Calculated properties

crystal, case, method, remark, oxygen-17 quadrupolar coupling C_Q [MHz], electric-field-gradient (EFG) asymmetry η
non-crystalline InGaZnO4, "O atom (bonded to 1 In, 2 Ga and 1 Zn; 3.44 Å from the defect) at an O vacancy holding one H (charge +1; as H on metal; the missing O was bonded to 3 In and 1 Ga; nearest metals In at 1.9 Å, In at 2.1 Å, Ga at 2.4 Å, In at 2.4 Å and Ga at 3.3 Å)", DFT (r2SCAN), such values missed their lab check; a learned potential made the glass; includes a lasting rearrangement of the glass, 2.80, 0.80